HfCp2(NH) adsorbed on Hf/N-terminated HfN(100) | optB88-vdW//rev-vdW-DF2 (remark: the same calculation in rev-vdW-DF2 missed its lab check; an adsorbate's ring lies on the surface, and has nearly left its metal) | E_f (vs. Hf(s), CH4(g), NH3(g), H2(g)) 6.86 eV
silicon-rich amorphous SiN:H containing 13 at.% hydrogen (modeled as Si52N56H16), reaction Si-Si + H2 → Si-H + H-Si of one molecule with one Si-Si bond, at one 2.37 Å bond picked as typical, with the attacked Si bonded to 1 H, 2 N and 1 Si, and the leaving Si to 2 N and 2 Si at angles of 105°, 115° and 124° to the bond, at the transition state | r²SCAN+rVV10 (remark: the glass is a bond-switching model; other bonds change too; the highest of 2 saddles; a higher saddle may lie on the way) | distance between the attacked and leaving Si atoms 2.47 Å | Si(attacked)–H(attacking, from the molecule) distance 1.92 Å | H–H separation between the attacking and transferring atoms of the molecule 0.86 Å | interatomic distance between the departing Si and the migrating H 2.67 Å
aqueous cleavage of the Sn-O bond of Sn(CH3)2(OH)-OSn(OH)2CH3 (a cluster model of a tin-oxo resist) by HF2⁻, 3 further explicit waters, etchant at 1 mol/L, a path on which the metal first binds the new group | ωB97M-V/SMD//B3LYP-D4 (remark: this method missed its lab check; the change with temperature is unreliable; the metal has fewer neighbors than in many solids, so may react far more easily than its film; the metal may hold too few waters; ωB97M-V's barriers on metals are below measured ones; forms with a further bridge, which can be much lower, were left out) | ΔG‡ at 80 °C (maximum rise in G from the reactants or any prior minimum) 44.9 kJ/mol | log10 of the Eyring rate constant per bond (s⁻¹) at 80 °C and 1 M etchant 6.2
(101)-oriented alpha-cristobalite SiO2 with 4.9 Q3 Si-OH surface sites per nm², band of the bend of OH bonded to Hf (mixed with the torsion of OH bonded to Si; one mode per cell) at the reacting site after the step Hf-O-H* + AlMe3 → Hf-O-AlMe2* + CH4 (earlier: HfCl4 binds at O-H and loses Cl as HCl, then H2O replaces the grafted group's Cl with OH, releasing HCl (three times)), 1.6 nm² cell | GGA-PBEsol (remark: not checked against measurements; the product may have lower forms; less sure, as it couples to atoms that were held; rough, from few k-points) | total in-plane IR intensity per cell (both components added) 71 km/mol
the reaction Hf(CH3)2Cp2(g) + SiHCl3(g) + 8 H2(g) → HfSi(s) + 9/2 C2H4(g) + 3 CH4(g) + 3 HCl(g) | rev-vdW-DF2 (remark: this method missed its lab check, putting depositions too far uphill) | ΔE_rxn (electronic) 0.24 eV | Gibbs free energy of reaction at 200 °C and 1 bar partial pressure of each gas 0.08 eV | Gibbs free energy of reaction at 300 °C and 1 bar partial pressure of each gas -0.16 eV | Gibbs free energy of reaction at 400 °C and 1 bar partial pressure of each gas -0.36 eV
cassiterite (O2Sn), In–Nb complex (In_Sn–Nb_Sn), charge +1, spin 1/2, about Cs symmetry, nucleus: In with 6 O at 2.09 to 2.28 Å, part of the defect, 2.28 Å from the atom with the most spin | DD-PBE0 on HSE06 geometries (remark: the isotropic part lacks core polarization) | Fermi contact hyperfine parameter a of ¹¹⁵In -46.1 MHz | axial component of the ¹¹⁵In hyperfine tensor, (A∥ − a_iso)/2 -1.86 MHz
cubic O3Y2, vacancy–H complex (V_O–H_i), charge +1, C1 symmetry, local vibrational mode: the highest of 3 | r²SCAN (remark: the H fills the vacancy) | ω_harm 1093 cm^-1 | harmonic frequency with the defect's H replaced by D 781 cm^-1
reaction SiCl4* → SiCl3* + Cl* on Si-terminated IrSi(011) (axes b < a < c) precovered with 2.5 CH2CHCH2 per nm², 1.57 nm² cell | optB88-vdW//rev-vdW-DF2 (remark: the same calculation in rev-vdW-DF2 missed its lab check on clean surfaces' barriers; the barrier may be too high, as the path starts above the reactants' lowest state) | energy barrier for the surface reaction from the adsorbed initial state 1.09 eV | transition-state energy referenced to the vapor-phase reactant 0.55 eV | coverage-induced shift of the transition-state energy from its clean-surface value, both relative to the gas phase 0.21 eV
Si3N4 on polar-face Al0.25Ga0.75N, Ga atom (bonded to 3 N at 1.88 to 1.89 Å; 2.3 Å from the defect's centre; 1.1 Å into the Al0.25Ga0.75N from the interface at the metal face (0001) of Al0.25Ga0.75N) at an N vacancy (charge +3; 1.2 Å into the amorphous Si3N4 from the interface at the metal face (0001) of Al0.25Ga0.75N) in a stack | r²SCAN ΔSCF on HSE06 geometries (remark: atoms' shifts narrowly missed their lab check; one small model of the interface) | shift in the gallium 2p core-electron binding energy from its mean inside the pristine Al0.25Ga0.75N 1.73 eV
C2SiTi3 [P63/mmc, No. 194], Fe on the C site | RPBE on r²SCAN geometries (remark: not checked against measurements) | solution energy of Fe relative to bulk Fe and diamond 4.66 eV
AlSb [F-43m, No. 216], Cl on the Sb site, neutral, Cl relaxed off the site, like an interstitial beside a vacancy, 1e20 defects/cm³ | r²SCAN + T-matrix and Boltzmann transport (remark: this method missed its lab check) | mean phonon-defect scattering rate τ⁻¹ at 0.5 THz from the force-constant perturbation VK alone 0.35 ns⁻¹ | mean phonon-defect scattering rate τ⁻¹ at 1 THz from the force-constant perturbation VK alone 27 ns⁻¹ | mean phonon-defect scattering rate τ⁻¹ at 1.5 THz from the force-constant perturbation VK alone 86 ns⁻¹ | mean phonon-defect scattering rate τ⁻¹ at 2 THz from the force-constant perturbation VK alone 71 ns⁻¹ | mean phonon-defect scattering rate τ⁻¹ at 3 THz from the force-constant perturbation VK alone 73 ns⁻¹
gaseous VBr3, name: vanadium tribromide | G0W0@ωB97X-D3(BJ)//ωB97X-D3(BJ) (remark: not checked against measurements) | binding energy of occupied level 1 counted down from the HOMO, degenerate levels counted once 9.7 eV | binding energy of occupied level 2 counted down from the HOMO, degenerate levels counted once 10.3 eV | binding energy of occupied level 3 counted down from the HOMO, degenerate levels counted once 10.7 eV | binding energy of occupied level 4 counted down from the HOMO, degenerate levels counted once 11.3 eV | binding energy of occupied level 5 counted down from the HOMO, degenerate levels counted once 11.6 eV | binding energy of occupied level 6 counted down from the HOMO, degenerate levels counted once 11.7 eV
SiO2 on Si(001), C on Si's site with added H (charge 0; spin moment 1 μB; 3.7 Å into the Si from the interface; nearest its centre are C at 0.6 Å, H at 0.6 Å and Si at 2.1 Å) in a stack | PBEsol on HSE06 geometries (remark: atoms' shifts narrowly missed their lab check; one small model of the interface) | defect-induced Si 2p XPS binding energy shift in the initial-state approximation, averaged over the 2 atoms forming the higher-valued of 2 sets located 3.7 Å from the center of the defect 0.09 eV | defect-induced initial-state O 1s CLS of a single atom at 3.8 Å from the centre of the defect -0.06 eV | defect-induced initial-state Si 2p CLS of a single atom at 3.8 Å from the centre of the defect -0.03 eV | defect-induced initial-state Si 2p binding-energy shift averaged over 2 atoms 3.9 Å from the defect center -0.03 eV | defect-induced initial-state Si 2p binding-energy shift averaged over 3 atoms 4.0 Å from the defect center -0.06 eV | defect-induced initial-state Si 2p CLS of a single atom at 4.2 Å from the centre of the defect 0.00 eV
H-decorated V_O near the interface between the (001) face of monoclinic HfO2 and amorphous SiO2, 0.7 Å into the monoclinic HfO2 from interface 1 | r²SCAN (remark: one site in one model; the defect moves or rebonds away from this site; its rebonding leaves an atom further out short of a bond; includes a wider rearrangement of the stack; not checked against measurements) | energy released on binding a free H atom, with the defect in charge state 0 both before and after 3.31 eV | energy released on binding a free H atom, with the defect in charge state -1 both before and after 3.65 eV | binding energy (positive if bound) relative to a free H atom (Fermi level at the CBM of monoclinic HfO2) 3.54 eV
the second intermediate in the aqueous cleavage of the Si-O bond of Si(NH2)3-OSiH3 (a cluster model of silicon oxynitride) by F⁻ with NH4⁺, 3 further explicit waters, etchant at 1 mol/L, its parts already together, associative path; at this point: adduct | ωB97M-V/SMD//B3LYP-D4 | Wiberg bond index (WBI) for the Si-O bond to the departing group 0.66 | IAO-derived charge of the silicon center 1.79 e | q_IAO(leaving O) -1.03 e
gaseous Zn(acac)2, name: bis(acetylacetonato)zinc | binary-encounter-Bethe (BEB) theory on G0W0 levels//ωB97X-D3(BJ) (remark: not checked against measurements) | electron impact energy at maximum σ_ion 86 eV